First-principles data

## amorphous InGaZnO4 (cooled at 3 K/ps), O atom (bonded to 1 In and 2 Ga; 3.94 Å from the defect) at interstitial H (charge -1; as a hydroxyl; nearest metals Ga at 2.4 Å, In at 2.5 Å, In at 2.8 Å, In at 3.2 Å and Zn at 3.3 Å)
r2SCAN results
remark: not checked against measurements; a learned potential made the glass; it may ionize in a larger cell; metals trap two of the electrons, and in HSE06 such forms are almost never as stable as charge +1; includes a lasting rearrangement of the glass; without the cell's charged background, about 0.2 eV higher per unit of positive charge; with the core hole its sign may differ
initial-state contribution to the O 1s binding energy shift from the average over O atoms in the defect-free film: -0.60 eV
initial-state O 1s core-level binding energy shift relative to the same atom in the defect-free structure: -0.03 eV

## amorphous In-Ga-Zn-O (In:Ga:Zn = 2:1:1), O atom (of a hydroxyl; neighbours Zn at 2.01 Å (which has 4 O), In at 2.22 Å (6 O), In at 2.37 Å (7 O); H at 0.967 Å; 0.97 Å from the defect) at interstitial H (charge +1; as a hydroxyl; nearest metals Zn at 2.3 Å, In at 2.6 Å, In at 2.7 Å, In at 2.9 Å and In at 2.9 Å)
r2SCAN results
remark: not checked against measurements; a learned potential made the glass; without the cell's charged background, about 0.2 eV higher per unit of positive charge; with the core hole its sign may differ
initial-state contribution to the O 1s binding energy shift from the average over O atoms in the defect-free film: 1.03 eV
initial-state O 1s core-level binding energy shift relative to the same atom in the defect-free structure: 1.76 eV

## amorphous In-Ga-Zn-O (In:Ga:Zn = 2:1:2), O atom (bonded to 4 In; 3.16 Å from the defect) at interstitial H (charge +1; as a hydroxyl; nearest metals Ga at 2.3 Å, Ga at 2.5 Å, Zn at 2.7 Å, Ga at 3.3 Å and In at 3.3 Å)
r2SCAN results
remark: not checked against measurements; a learned potential made the glass; includes a lasting rearrangement of the glass; without the cell's charged background, about 0.2 eV higher per unit of positive charge; with the core hole its sign may differ
initial-state contribution to the O 1s binding energy shift from the average over O atoms in the defect-free film: 0.47 eV
initial-state O 1s core-level binding energy shift relative to the same atom in the defect-free structure: 0.29 eV

## amorphous In-Ga-Zn oxide (In:Ga:Zn = 1:3:6), O atom (neighbours Ga at 1.84 Å (which has 4 O), Ga at 1.87 Å (5 O), Zn at 1.92 Å (4 O)), defect-free, quenched sample 4
r2SCAN results
remark: not checked against measurements; a learned potential made the glass
initial-state contribution to the O 1s binding energy shift from the average over O atoms in the defect-free film: 0.10 eV

## amorphous In-Ga-Zn-O (In:Ga:Zn = 4:2:3), O atom (bonded to 2 In and 1 Ga; 3.44 Å from the defect) at an O vacancy holding one H (charge -1; as H on metal; the missing O was bonded to 2 In and 1 Ga; nearest metals Ga at 1.7 Å, In at 2.1 Å, Zn at 2.7 Å, In at 3.4 Å and Zn at 3.5 Å)
r2SCAN results
remark: not checked against measurements; a learned potential made the glass; it may ionize in a larger cell; metals trap two of the electrons, and in HSE06 such forms are almost never as stable as charge +1; includes a lasting rearrangement of the glass; without the cell's charged background, about 0.2 eV higher per unit of positive charge; with the core hole its sign may differ
initial-state contribution to the O 1s binding energy shift from the average over O atoms in the defect-free film: -0.39 eV
initial-state O 1s core-level binding energy shift relative to the same atom in the defect-free structure: -0.04 eV

## amorphous In-Ga-Zn-O (In:Ga:Zn = 3:1:2), O atom (neighbours Ga at 1.83 Å (which has 5 O), In at 2.09 Å (5 O), In at 2.10 Å (5 O); 3.17 Å from the defect) at an O vacancy holding one H (charge +1; as H on metal; the missing O was bonded to 4 In; nearest metals In at 2.0 Å, In at 2.3 Å, In at 2.4 Å, In at 2.4 Å and In at 3.4 Å)
r2SCAN results
remark: not checked against measurements; a learned potential made the glass; the structure isn't a minimum in HSE06; includes a lasting rearrangement of the glass; without the cell's charged background, about 0.2 eV higher per unit of positive charge; with the core hole its sign may differ
initial-state contribution to the O 1s binding energy shift from the average over O atoms in the defect-free film: -0.29 eV
initial-state O 1s core-level binding energy shift relative to the same atom in the defect-free structure: -0.38 eV

## indium zinc oxide (amorphous, 1 In per 1 Zn), O atom (bonded to 3 In and 1 Zn; 1.74 Å from the defect) at interstitial H (charge -1; as a hydroxyl; nearest metals In at 2.6 Å, In at 2.6 Å, Zn at 2.7 Å, In at 2.7 Å and In at 2.9 Å)
r2SCAN results
remark: not checked against measurements; a learned potential made the glass; it may ionize in a larger cell; metals trap two of the electrons, and in HSE06 such forms are almost never as stable as charge +1; without the cell's charged background, about 0.2 eV higher per unit of positive charge; with the core hole its sign may differ
initial-state contribution to the O 1s binding energy shift from the average over O atoms in the defect-free film: 0.09 eV
initial-state O 1s core-level binding energy shift relative to the same atom in the defect-free structure: 0.10 eV

## indium gallium oxide (amorphous, 3 In per 1 Ga), O atom (bonded to 4 In; 3.95 Å from the defect) at interstitial H (charge +1; as a hydroxyl; nearest metals In at 2.6 Å, In at 2.7 Å, In at 2.8 Å, Ga at 2.9 Å and In at 3.5 Å)
r2SCAN results
remark: not checked against measurements; a learned potential made the glass; without the cell's charged background, about 0.2 eV higher per unit of positive charge; with the core hole its sign may differ
initial-state contribution to the O 1s binding energy shift from the average over O atoms in the defect-free film: -0.02 eV
initial-state O 1s core-level binding energy shift relative to the same atom in the defect-free structure: 0.20 eV

## indium zinc oxide (amorphous, 5 In per 1 Zn), O atom (bonded to 2 In and 2 Zn; 2.93 Å from the defect) at an O vacancy (charge +2; the missing O was bonded to 4 In; nearest metals In at 2.1 Å, In at 2.2 Å, In at 2.4 Å, In at 2.8 Å and In at 3.6 Å)
r2SCAN results
remark: not checked against measurements; a learned potential made the glass; without the cell's charged background, about 0.2 eV higher per unit of positive charge; with the core hole its sign may differ
initial-state contribution to the O 1s binding energy shift from the average over O atoms in the defect-free film: 0.03 eV
initial-state O 1s core-level binding energy shift relative to the same atom in the defect-free structure: -0.03 eV

## amorphous In-Ga-Zn-O (In:Ga:Zn = 5:1:6), O atom (bonded to 2 In and 1 Zn; 2.68 Å from the defect) at interstitial H (charge -1; as a hydroxyl; nearest metals In at 2.6 Å, Zn at 2.6 Å, In at 2.7 Å, Zn at 2.7 Å and In at 2.8 Å)
r2SCAN results
remark: not checked against measurements; a learned potential made the glass; the structure isn't a minimum in HSE06; it may ionize in a larger cell; metals trap two of the electrons, and in HSE06 such forms are almost never as stable as charge +1; without the cell's charged background, about 0.2 eV higher per unit of positive charge; with the core hole its sign may differ
initial-state contribution to the O 1s binding energy shift from the average over O atoms in the defect-free film: -0.16 eV
initial-state O 1s core-level binding energy shift relative to the same atom in the defect-free structure: 0.04 eV

## Al$_{2}$SiO$_{5}$/GaN(0001) stack, model's only O atom bonded to four Al in the amorphous Al2SiO5 in a stack
PBEsol on HSE06 geometries results
remark: atoms' shifts narrowly missed their lab check; one small model of the interface
O 1s ΔBE (initial state) vs. the a-Al$_{2}$SiO$_{5}$ interior average: 1.63 eV

## amorphous In-Ga-Zn-O (In:Ga:Zn = 1:1:4), O atom (bonded to 1 Ga and 2 Zn; 2.30 Å from the defect) at an O vacancy (charge +2; the missing O was bonded to 1 In and 3 Zn; nearest metals In at 1.6 Å, Zn at 2.5 Å, Zn at 2.5 Å, Zn at 2.7 Å and Ga at 3.0 Å)
r2SCAN results
remark: not checked against measurements; a learned potential made the glass; without the cell's charged background, about 0.2 eV higher per unit of positive charge; with the core hole its sign may differ
initial-state contribution to the O 1s binding energy shift from the average over O atoms in the defect-free film: -0.08 eV
initial-state O 1s core-level binding energy shift relative to the same atom in the defect-free structure: 0.39 eV

## amorphous In-Ga-Zn-O (In:Ga:Zn = 4:1:1), O atom (bonded to 3 In; 3.45 Å from the defect) at an O vacancy holding one H (charge +1; as H on metal; the missing O was bonded to 3 In and 1 Ga; nearest metals In at 2.2 Å, In at 2.3 Å, Zn at 2.8 Å, In at 2.8 Å and Ga at 3.3 Å)
r2SCAN results
remark: not checked against measurements; a learned potential made the glass; without the cell's charged background, about 0.2 eV higher per unit of positive charge; with the core hole its sign may differ
initial-state contribution to the O 1s binding energy shift from the average over O atoms in the defect-free film: -0.08 eV
initial-state O 1s core-level binding energy shift relative to the same atom in the defect-free structure: 0.04 eV

## amorphous In-Ga-Zn-O (In:Ga:Zn = 2:2:1), O atom (neighbours Ga at 1.78 Å (which has 4 O), Zn at 2.00 Å (5 O), In at 2.08 Å (6 O); 3.02 Å from the defect) at interstitial H (charge -1; as H on metal; nearest metals Ga at 1.6 Å, Ga at 2.4 Å, Zn at 2.5 Å, Zn at 3.0 Å and In at 3.5 Å)
r2SCAN results
remark: not checked against measurements; a learned potential made the glass; usually not the lowest form at this charge; includes a lasting rearrangement of the glass; without the cell's charged background, about 0.2 eV higher per unit of positive charge; with the core hole its sign may differ
initial-state contribution to the O 1s binding energy shift from the average over O atoms in the defect-free film: -0.66 eV
initial-state O 1s core-level binding energy shift relative to the same atom in the defect-free structure: -0.75 eV

## amorphous-phase Ga$_{2}$O$_{3}$, O atom (bonded to 3 Ga; 2.68 Å from the defect) at an O vacancy (charge +2; the missing O was bonded to 3 Ga; nearest metals Ga at 2.4 Å, Ga at 2.5 Å, Ga at 2.6 Å, Ga at 3.5 Å and Ga at 3.5 Å)
r2SCAN results
remark: not checked against measurements; a learned potential made the glass; includes a lasting rearrangement of the glass; without the cell's charged background, about 0.2 eV higher per unit of positive charge; with the core hole its sign may differ
initial-state contribution to the O 1s binding energy shift from the average over O atoms in the defect-free film: 0.20 eV
initial-state O 1s core-level binding energy shift relative to the same atom in the defect-free structure: 0.17 eV

## amorphous-phase In$_{2}$O$_{3}$, O atom (bonded to 4 In; 3.89 Å from the defect) at interstitial H (charge +1; as a hydroxyl; nearest metals In at 2.6 Å, In at 2.6 Å, In at 2.7 Å, In at 3.1 Å and In at 3.3 Å)
r2SCAN results
remark: not checked against measurements; a learned potential made the glass; without the cell's charged background, about 0.2 eV higher per unit of positive charge; with the core hole its sign may differ
initial-state contribution to the O 1s binding energy shift from the average over O atoms in the defect-free film: 0.93 eV
initial-state O 1s core-level binding energy shift relative to the same atom in the defect-free structure: 0.11 eV

## amorphous In-Ga-Zn oxide (In:Ga:Zn = 10:1:1), O atom (bonded to 4 In; to 3 In without the defect; 2.54 Å from the defect) at an O vacancy holding two H (charge 0; as two H on metals; the missing O was bonded to 3 In and 1 Zn; nearest metals In at 2.1 Å, In at 2.2 Å, Zn at 2.3 Å, In at 3.1 Å and In at 3.2 Å)
r2SCAN results
remark: not checked against measurements; a learned potential made the glass; with the core hole its sign may differ
initial-state contribution to the O 1s binding energy shift from the average over O atoms in the defect-free film: -0.07 eV
initial-state O 1s core-level binding energy shift relative to the same atom in the defect-free structure: -0.06 eV

## amorphous In-Ga-Zn-O (In:Ga:Zn = 3:1:1), O atom (bonded to 2 In, 1 Ga and 1 Zn; 3.83 Å from the defect) at interstitial H (charge -1; as a hydroxyl; nearest metals In at 2.5 Å, Zn at 2.7 Å, In at 2.7 Å, In at 2.8 Å and Zn at 3.1 Å)
r2SCAN results
remark: not checked against measurements; a learned potential made the glass; it may ionize in a larger cell; metals trap two of the electrons, and in HSE06 such forms are almost never as stable as charge +1; without the cell's charged background, about 0.2 eV higher per unit of positive charge; with the core hole its sign may differ
initial-state contribution to the O 1s binding energy shift from the average over O atoms in the defect-free film: -0.68 eV
initial-state O 1s core-level binding energy shift relative to the same atom in the defect-free structure: -0.15 eV

## amorphous Ga-Zn oxide (Ga:Zn = 1:1), O atom (bonded to 2 Ga and 2 Zn; 2.89 Å from the defect) at an O vacancy holding one H (charge -1; as H on metal; the missing O was bonded to 2 Ga and 2 Zn; nearest metals Zn at 1.9 Å, Ga at 2.1 Å, Ga at 2.1 Å, Zn at 2.2 Å and Zn at 3.2 Å)
r2SCAN results
remark: not checked against measurements; a learned potential made the glass; metals trap two of the electrons, and in HSE06 such forms are almost never as stable as charge +1; without the cell's charged background, about 0.2 eV higher per unit of positive charge; with the core hole its sign may differ
initial-state contribution to the O 1s binding energy shift from the average over O atoms in the defect-free film: 0.07 eV
initial-state O 1s core-level binding energy shift relative to the same atom in the defect-free structure: -0.04 eV

## amorphous In-Ga-Zn-O (In:Ga:Zn = 1:4:1), O atom (bonded to 3 Ga; to 3 Ga and 1 Zn without the defect; 2.71 Å from the defect) at an O vacancy (charge +2; the missing O was bonded to 1 In and 2 Ga; nearest metals Ga at 2.6 Å, In at 2.7 Å, Ga at 3.1 Å, Ga at 3.3 Å and Zn at 3.4 Å)
r2SCAN results
remark: not checked against measurements; a learned potential made the glass; includes a lasting rearrangement of the glass; without the cell's charged background, about 0.2 eV higher per unit of positive charge; with the core hole its sign may differ
initial-state contribution to the O 1s binding energy shift from the average over O atoms in the defect-free film: 0.60 eV
initial-state O 1s core-level binding energy shift relative to the same atom in the defect-free structure: 0.03 eV